We ran MACE-MPA-0 (machine-learned potential) on In4Ag (I4/mmm, No. 139) and found that its V/N is 24.9 Å^3/atom.